## Zr3Ni2Si3Ge in Cm
PBEsol results
ΔE_f: -0.9 eV/atom